{"compound": "O interstitial in amorphous Ga-Zn-O (Ga:Zn = 2:1)", "system": "at a site where it rests at charge 0 as a peroxide ion, with O bonded to Zn at 1.94 Å, Ga at 2.20 Å, and O bonded to Ga at 1.90 Å, Zn at 2.00 Å", "method": "HSE06 (relaxed in HSE06)", "remark": "a learned potential made the glass; not checked against measurements, and a related check on crystals missed; one site in one model", "effective Hubbard correlation energy U of the defect [eV]": -0.88}
{"compound": "antipolar orthorhombic (Pbca) ZrO2 with Y on 6.25% of the cation sites and compensating vacancies on 1.56% of the O sites", "system": "clamped to the polar phase's (001) plane at -2% biaxial strain, in its own lowest orientation, one quasi-random Zr30Y2O63 cell", "method": "HSE06 on r²SCAN+rVV10 geometries", "remark": "not checked against measurements", "film energy relative to the polar orthorhombic phase (Pca2_1) film [meV per formula unit]": -29.5}
{"compound": "amorphous In-Zn-O with In:Zn = 1:3", "system": "Zn atom (bonded to 4 O; 3.56 Å from the defect) at an O vacancy (charge +2; the missing O was bonded to 1 In and 3 Zn; nearest metals Zn at 1.9 Å, In at 2.6 Å, Zn at 2.7 Å, Zn at 2.7 Å and Zn at 3.1 Å)", "method": "r2SCAN", "remark": "such values missed their lab check; a learned potential made the glass", "⁶⁷Zn quadrupole coupling constant (C_Q) [MHz]": 13.8, "electric field gradient asymmetry parameter": 0.71}
{"compound": "gas-phase dissociative ionization e⁻ + ZnEt2(NH3) → ZnEt2⁺ + NH3 + 2 e⁻", "method": "B2GP-PLYP-D3(BJ)//ωB97X-D3(BJ)", "remark": "not checked against measurements", "thermodynamic threshold (T = 0 K) [eV]": 8.39}
{"compound": "Pd + Ba system (two neutral atoms in free space)", "system": "head-on approach along the lowest potential curve found, at the stated c.m. energy", "method": "scalar-relativistic r²SCAN", "remark": "not checked against measurements", "distance of closest approach r0 at E = 1000 eV [Å]": 0.724, "distance of closest approach r0 at E = 3000 eV [Å]": 0.524}
{"compound": "the reaction NH2N* → NHN* + H* on Ru(0001)", "method": "RPBE//rev-vdW-DF2", "remark": "not checked against measurements", "reaction energy at infinite separation of the adsorbed species [eV]": 0.00}
{"compound": "single H trapped at an O vacancy in amorphous Ga–Zn–O with an Ga:Zn cation ratio of 1:5", "system": "charge: +1, H–Zn bonds: 1.78 Å, 1.83 Å, 1.93 Å, H to nearest O: 2.91 Å", "method": "r2SCAN", "remark": "a learned potential made the glass; this method's wavenumbers just missed their lab check", "maximum harmonic vibrational wavenumber of H [1/cm]": 1110, "Bader charge of the hydrogen atom [e]": -0.46}
{"compound": "GaInO₄Zn", "space_group": "#10", "system": "Ir_Ga center, Ga and Zn ordered in rows, charge +1, spin 1/2, about Cs symmetry, nucleus: Ir with 5 O at 1.89 to 2.06 Å, part of the defect and with the most spin", "method": "PBEsol on HSE06 geometries", "remark": "transition-metal guests' couplings missed their lab check; the orbital term is left out, and may be large; the isotropic part lacks core polarization", "axial ¹⁹³Ir hyperfine coupling b (A∥ = a + 2b) [MHz]": -23.3}
{"compound": "CH₃-terminated amorphous SiO₂ (4.1 Si-CH₃ nm⁻²)", "system": "S atom (in a molecule with no bond to the surface; bonded to H and C) of intact adsorbed PhSH, θ = 0.69 nm⁻²", "method": "r²SCAN ΔSCF on r²SCAN+rVV10 geometries", "remark": "its lab check passed, but had no case like this; one small patch, and a learned potential made the glass", "S 2p3/2 XPS binding energy referred to the vacuum level of the surface before adsorption and calibrated to a single measured peak [eV]": 168.32}
{"compound": "amorphous In-Ga-Zn oxide (In:Ga:Zn = 2:1:2)", "system": "O atom (bonded to 1 Ga and 2 Zn; 2.77 Å from the defect) at an O vacancy (charge +2; the missing O was bonded to 2 In and 1 Zn; nearest metals In at 2.1 Å, In at 2.4 Å, Zn at 2.7 Å, Ga at 3.1 Å and Zn at 3.4 Å)", "method": "r2SCAN", "remark": "such values missed their lab check; a learned potential made the glass", "¹⁷O NMR quadrupolar coupling parameter C_Q [MHz]": 4.66, "electric field gradient asymmetry parameter": 0.26}
{"compound": "clean W(110)", "system": "full inhibitor layer of butylsilane (bound by SiH3(nBu) → SiC4H11* + ½ H2), 1.48 nm² surface unit cell, packing density 4.7 molecules/nm²", "method": "optB88-vdW//r²SCAN+rVV10", "remark": "r2SCAN+rVV10 missed its lab check on layers' densities and losses; a denser layer of further products may form", "average energy change of the reaction per molecule [eV]": -2.54, "reaction energy for re-adsorption of the most weakly bound molecule [eV]": -2.51}
{"compound": "gaseous Ir(hfac)(C2H4)", "system": "name: (ethylene)(hexafluoroacetylacetonato)iridium", "method": "ωB97M-V//ωB97X-D3(BJ)", "change in cation energy upon geometry optimization from the neutral structure [eV]": -0.12, "energy change of the anion on relaxation from the neutral geometry [eV]": -0.53}
{"compound": "clean Cu(111)", "system": "RuO4 adsorbed on a full inhibitor layer of pyridine (bound by pyridine → C5H4N* + ½ H2; 4.7 per nm²), lateral cell area: 1.48 nm²", "method": "transition-state theory on rev-vdW-DF2//r²SCAN+rVV10", "remark": "not checked against measurements; the inhibitors move aside, over an unknown barrier; with estimated vibrations", "Arrhenius E_des for intact molecular desorption at 250 °C [eV]": 1.62, "log10 of the rate coefficient for molecular desorption in s⁻¹ at 150 °C": -2.3, "log10 of the rate coefficient for molecular desorption in s⁻¹ at 250 °C": 1.4, "log10 of the rate coefficient for molecular desorption in s⁻¹ at 350 °C": 3.9}
{"compound": "gaseous MgCl(OSiMe3)", "system": "name: chloro(trimethylsiloxo)magnesium", "method": "ωB97M-V without VV10//ωB97X-D3(BJ)", "remark": "not checked against measurements", "orientationally averaged static electronic polarizability [Å³]": 14.8}
{"compound": "clean anatase TiO₂(101)", "system": "surface Ti atom (bonded to 5 O, and to O of the adsorbate; 0.7 Å below the adsorbate-free surface's top heavy atom; one of 2 alike) beside reacted hexafluoroacetylacetone (enol) (split into C5HF6O2 (on Ti) and H (on O)), θ = 0.86 nm⁻²", "method": "r²SCAN ΔSCF on r²SCAN+rVV10 geometries", "remark": "its lab check passed, but had no case like this; other products may be lower; less sure for a transition metal in a compound", "Ti 2p3/2 core-level shift excluding final-state screening, relative to the same line of the substrate [eV]": -0.10}
{"compound": "hydroxylated monoclinic HfO₂ (1̄11) facet with 2.3 terminal OH and 2.3 μ-OH groups per nm²", "system": "surface O atom (bonded to 3 Hf, and to Al of the adsorbate; 1.1 Å below the adsorbate-free surface's top heavy atom) beside intact adsorbed AlCl3, θ = 0.76 nm⁻²", "method": "PBEsol ΔSCF on r²SCAN+rVV10 geometries", "remark": "its lab check passed, but had no case like this", "O 1s XPS binding energy referred to the vacuum level of the surface before adsorption and calibrated to a single measured peak [eV]": 535.43, "ΔEB(O 1s) relative to the substrate line [eV]": 0.09}